DFT results

According to transition-state theory on ωB97M-V//r2SCAN+rVV10, the reaction O-H* + MoOCl4 → O-MoCl4(OH)* on methylated amorphous SiO2 (a model of SiOCH), with 2.8 Si-CH3 and 1.4 OH per nm² (1.45 nm² cell, gas at 10 Pa) (remark: r2SCAN+rVV10 missed its lab check on sticking probabilities; one patch of a glass that a learned potential made; the product can fall back, so it assumes a further step that takes 1 s; the slab may have a lower form; with estimated vibrations) has a lg(r_net / s⁻¹) per site, competing pathways excluded, T = 150 °C of -17.1, a lg(r_net / s⁻¹) per site, competing pathways excluded, T = 250 °C of -16.5, a lg(r_net / s⁻¹) per site, competing pathways excluded, T = 350 °C of -16.1 and a lg(r_net / s⁻¹) per site, competing pathways excluded, T = 450 °C of -15.8. According to transition-state theory on optB88-vdW//r2SCAN+rVV10, the reaction SiMe3(OMe) → SiMe3* + OMe* (SiMe3(OMe) = methoxytrimethylsilane) on bare Mo(110) surface (1.12 nm² cell, gas at 10 Pa) (remark: r2SCAN+rVV10 missed its lab check on sticking probabilities; the product can fall back, so it assumes a further step that takes 1 s) has a lg(r_net / s⁻¹) per site, competing pathways excluded, T = 150 °C of 1.4, a lg(r_net / s⁻¹) per site, competing pathways excluded, T = 250 °C of 0.5, a lg(r_net / s⁻¹) per site, competing pathways excluded, T = 350 °C of -0.3 and a lg(r_net / s⁻¹) per site, competing pathways excluded, T = 450 °C of -2.0. According to transition-state theory on optB88-vdW//r2SCAN+rVV10, the reaction [C5H7O2]* + CoCp(CO)2 → [C5H7O2]Co(C5H5)(CO)* + CO (CoCp(CO)2 = dicarbonyl(cyclopentadienyl)cobalt) at a full inhibitor layer of acetylacetone (enol) (bound by Hacac → C5H7O2* + ½ H2; 2.5 per nm²) on bare Ru(0001) (1.57 nm² cell, gas at 10 Pa) (remark: not checked against measurements; no saddle was found; the products lie above the transition state; with estimated vibrations) has a lg(r_net / s⁻¹) per site, competing pathways excluded, T = 150 °C of -16.3, a lg(r_net / s⁻¹) per site, competing pathways excluded, T = 250 °C of -13.5 and a lg(r_net / s⁻¹) per site, competing pathways excluded, T = 350 °C of -11.5. At the transition-state theory on r2SCAN+rVV10 level, the reaction [C4H12NSi]* + Mo(C6H6)2 → [C4H12NSi]Mo(C6H6)* + C6H6 at a full inhibitor layer of bis(dimethylamino)dimethylsilane (bound by SiMe2(NMe2)2 + H* → SiC4H12N* + C2H7N; 1.8 per nm²), less one molecule per cell, on amorphous Al2O3 with 7.2 OH/nm² (1.11 nm² cell, gas at 10 Pa) (remark: not checked against measurements; a structure isn't fully relaxed; an unconfirmed saddle; one patch of a glass that a learned potential made; the slab has a lower form; with estimated vibrations) shows a lg(r_net / s⁻¹) per site, competing pathways excluded, T = 150 °C of -23.0, a lg(r_net / s⁻¹) per site, competing pathways excluded, T = 250 °C of -18.4 and a lg(r_net / s⁻¹) per site, competing pathways excluded, T = 350 °C of -15.3. At the transition-state theory on optB88-vdW//r2SCAN+rVV10 level, the reaction [C4H9O3P]H* + MoO2Cl2 → [C4H9O3P]MoO2Cl* + HCl at a full inhibitor layer of butylphosphonic acid (bound by BuPO3H2 → PC4H10O3* + ½ H2; 5.6 per nm²), less one molecule per cell, on bare TiN(100) surface (1.78 nm² cell, gas at 10 Pa) (remark: not checked against measurements; from a constrained structure, not a true saddle; the adsorbed precursor is ionized, so this holds only at about one per cell; the top may be a constrained point on the way into the layer; with estimated vibrations) shows a lg(r_net / s⁻¹) per site, competing pathways excluded, T = 250 °C of -1.3, a lg(r_net / s⁻¹) per site, competing pathways excluded, T = 400 °C of -1.4 and a lg(r_net / s⁻¹) per site, competing pathways excluded, T = 550 °C of -1.4. At the transition-state theory on optB88-vdW//r2SCAN+rVV10 level, the reaction Zr(NMe2)4 → Zr(NMe2)3* + NMe2* (Zr(NMe2)4 = tetrakis(dimethylamido)zirconium) at a full inhibitor layer of acetic acid (bound by AcOH → C2H3O2* + ½ H2; 6.7 per nm²) on bare Cu(111) (1.48 nm² cell, gas at 10 Pa) (remark: not checked against measurements; a surface atom is drawn up, over an unknown barrier; an unconfirmed saddle; the inhibitors move aside, over an unknown barrier; the product can fall back, so it assumes a further step that takes 1 s; with estimated vibrations) shows a lg(r_net / s⁻¹) per site, competing pathways excluded, T = 150 °C of -16.3, a lg(r_net / s⁻¹) per site, competing pathways excluded, T = 250 °C of -16.6 and a lg(r_net / s⁻¹) per site, competing pathways excluded, T = 350 °C of -16.7. According to transition-state theory on r2SCAN+rVV10, the reaction aniline → NHPh* + H* (by N-H scission, with further changes of bonds) on bare C54 TiSi2(001) surface (1.57 nm² cell, gas at 10 Pa) (remark: this method missed its lab check on sticking probabilities; assumes that the H is carried off; includes a rearrangement of the surface; other bonds change too; the slab has a lower form) has a lg(r_net / s⁻¹) per site, competing pathways excluded, T = 150 °C of 2.4, a lg(r_net / s⁻¹) per site, competing pathways excluded, T = 250 °C of 4.0, a lg(r_net / s⁻¹) per site, competing pathways excluded, T = 350 °C of 4.3 and a lg(r_net / s⁻¹) per site, competing pathways excluded, T = 450 °C of 4.1. According to transition-state theory on rev-vdW-DF2//r2SCAN+rVV10, the reaction Hf(NEtMe)4 → C12H31HfN4* + H* (by C-H scission; Hf(NEtMe)4 = tetrakis(ethylmethylamido)hafnium) at a full inhibitor layer of 3-hexyne (bound by hexyne → C6H9* + ½ H2; 3.4 per nm²), less one molecule per cell, on bare W(110) surface (1.48 nm² cell, gas at 10 Pa) (remark: not checked against measurements; assumes that the H is carried off; with estimated vibrations) has a lg(r_net / s⁻¹) per site, competing pathways excluded, T = 150 °C of -5.3, a lg(r_net / s⁻¹) per site, competing pathways excluded, T = 250 °C of -5.7 and a lg(r_net / s⁻¹) per site, competing pathways excluded, T = 350 °C of -5.9. According to transition-state theory on optB88-vdW//r2SCAN+rVV10, the reaction [C2H5O]* + Ru(tmm)(CO)3 → [C2H5O]Ru(tmm)(CO)2* + CO (Ru(tmm)(CO)3 = tricarbonyl(trimethylenemethane)ruthenium) at a full inhibitor layer of ethanol (bound by EtOH + OH* → C2H5O* + H2O; 5.9 per nm²), less one molecule per cell, on amorphous HfO2 with 6.7 OH per nm² (1.19 nm² cell, gas at 10 Pa) (remark: not checked against measurements; a higher saddle may lie on the way; from a constrained structure, not a true saddle; one patch of a glass that a learned potential made; the constraint may raise the top; with estimated vibrations) has a lg(r_net / s⁻¹) per site, competing pathways excluded, T = 150 °C of -30.8, a lg(r_net / s⁻¹) per site, competing pathways excluded, T = 250 °C of -25.0 and a lg(r_net / s⁻¹) per site, competing pathways excluded, T = 350 °C of -21.1. At the transition-state theory on r2SCAN+rVV10 level, the reaction Si-H* + HfCl4 → Si-Cl* + HfHCl3 on SiC (4H polytype, (0001) surface, one H bound to each top Si) (0.98 nm² cell, gas at 10 Pa) (remark: this method missed its lab check on sticking probabilities; on the hexagonally stacked one of this polytype's two terraces; other bonds change too) shows a lg(r_net / s⁻¹) per site, competing pathways excluded, T = 150 °C of -16.5, a lg(r_net / s⁻¹) per site, competing pathways excluded, T = 250 °C of -13.4, a lg(r_net / s⁻¹) per site, competing pathways excluded, T = 350 °C of -11.3 and a lg(r_net / s⁻¹) per site, competing pathways excluded, T = 450 °C of -9.8. At the transition-state theory on optB88-vdW//r2SCAN+rVV10 level, the reaction N-H* + Hf(NMe2)4 → N-Hf(NMe2)3* + HNMe2 (Hf(NMe2)4 = tetrakis(dimethylamido)hafnium) at a full inhibitor layer of hexafluoroacetylacetone (enol) (bound by Hhfac + NH2* → C5HO2F6* + NH3; 1.7 per nm²) on amorphous Si3N4 surface with 4.3 NH2 nm⁻² and 4.3 NH nm⁻² (1.16 nm² cell, gas at 10 Pa) (remark: not checked against measurements; its edge-sharing tetrahedra may be unusually reactive; one patch of a glass that a learned potential made; the slab has a lower form; with estimated vibrations) shows a lg(r_net / s⁻¹) per site, competing pathways excluded, T = 150 °C of -20.1, a lg(r_net / s⁻¹) per site, competing pathways excluded, T = 250 °C of -17.5 and a lg(r_net / s⁻¹) per site, competing pathways excluded, T = 350 °C of -15.8. According to transition-state theory on optB88-vdW//r2SCAN+rVV10, the reaction aniline → NHPh* + H* (by N-H scission, opening one of the surface's Si-Si bonds) on Cl-capped silicon (100)-(2×1) surface, one Cl on each atom of the dimers (1.18 nm² cell, gas at 10 Pa) (remark: r2SCAN+rVV10 missed its lab check on sticking probabilities; the product can fall back, so it assumes a further step that takes 1 s; with estimated vibrations) has a lg(r_net / s⁻¹) per site, competing pathways excluded, T = 150 °C of -14.5, a lg(r_net / s⁻¹) per site, competing pathways excluded, T = 250 °C of -14.4, a lg(r_net / s⁻¹) per site, competing pathways excluded, T = 350 °C of -14.4 and a lg(r_net / s⁻¹) per site, competing pathways excluded, T = 450 °C of -14.4. At the transition-state theory on r2SCAN+rVV10 level, the reaction MoO2Cl2 → MoOCl2* + O* on CoSi2(111) terminating in a Si-Co-Si sandwich layer, without adsorbates (1.10 nm² cell, gas at 10 Pa) (remark: this method missed its lab check on sticking probabilities; a higher saddle may lie on the way; other bonds change too; the adsorbed molecule has a nearly broken bond; the product can fall back, so it assumes a further step that takes 1 s; with estimated vibrations) shows a lg(r_net / s⁻¹) per site, competing pathways excluded, T = 150 °C of -6.1, a lg(r_net / s⁻¹) per site, competing pathways excluded, T = 250 °C of -5.0, a lg(r_net / s⁻¹) per site, competing pathways excluded, T = 350 °C of -4.2 and a lg(r_net / s⁻¹) per site, competing pathways excluded, T = 450 °C of -3.6. According to transition-state theory on ωB97M-V//r2SCAN+rVV10, the reaction Ru(tmm)(CO)3 → Ru(tmm)(CO)2* + CO (Ru(tmm)(CO)3 = tricarbonyl(trimethylenemethane)ruthenium) at a full inhibitor layer of acetylacetone (enol) (bound by Hacac + OH* → C5H7O2* + H2O; 3.1 per nm²) on amorphous Ta2O5 with 4.7 OH per nm² (1.27 nm² cell, gas at 10 Pa) (remark: not checked against measurements; an unconfirmed saddle; one patch of a glass that a learned potential made; the slab has a lower form; with estimated vibrations) has a lg(r_net / s⁻¹) per site, competing pathways excluded, T = 150 °C of -14.2, a lg(r_net / s⁻¹) per site, competing pathways excluded, T = 250 °C of -11.6 and a lg(r_net / s⁻¹) per site, competing pathways excluded, T = 350 °C of -9.9.